r2SCAN+rVV10 predicts that RbTmO2(0001) on top of rhombohedral InSe(0001) has a work of separation of 0.297 J/m², a shortest distance across of 3.64 Å and an interface dipole of -2.65 eV.
r2SCAN+rVV10 predicts that body-centered cubic W(110) on top of Sn(100), coincidence cell 3 has a work of separation of 3.01 J/m², a shortest distance across of 2.73 Å and a contact potential of 1.06 eV.
r2SCAN+rVV10 gives Pm-3m CuAu3(100) on Fm-3m Cu(100), fit 3 a work of separation of 3.19 J/m², a shortest distance across of 2.43 Å and a contact potential of 0.343 eV.
r2SCAN+rVV10 gives NaI(110) on top of hexagonal ZnS(10-10) [4H polytype] a work of separation of 0.334 J/m², a shortest distance across of 2.68 Å and an interface dipole of -0.635 eV.
r2SCAN+rVV10 predicts that Sr2Nb5O9(001) on top of AlGaAs2(100) [zincblende (110)] (remark: this method failed a lab check: work of separation) has a work of separation of 0.893 J/m².
r2SCAN+rVV10 gives Nb2O5(111) on top of LuTaO4(010) a work of separation of 0.885 J/m², a shortest distance across of 2.11 Å and an interface dipole of 0.209 eV.
r2SCAN+rVV10 gives Pm-3m SrTl(110) on F-43m BeTe(110) (remark: this method failed a lab check: work of separation) a work of separation of 0.782 J/m².
r2SCAN+rVV10 gives Pbcn Rh2O3(100) on Cm ScAl3N4(010) [wurtzite (11-20)] a work of separation of 3.59 J/m², a shortest distance across of 1.86 Å and an interface dipole of 0.765 eV.